* amorphous InGaZnO4 (cooled at 270 K/ps), O atom (neighbours Ga at 1.87 Å (which has 4 O), Ga at 1.88 Å (4 O), In at 2.13 Å (4 O)), defect-free, quenched sample 1, 1 eV broadening, energy scale calibrated to ZnO's measured peak: r2SCAN with a full core hole (remark: not checked against measurements; a learned potential made the glass) σ_peak of the O K-edge absorption (single peak) 1.22 Mb